Computed values

Within LDA, MgAgZn4Al6 (C2/m) (remark: doubtful: it includes the strain energy of another functional's geometry) is found to have a mixing energy relative to MgZn₂Al₃ and AgZn₂Al₃ in the Cmmm structure of 1.043 meV/atom.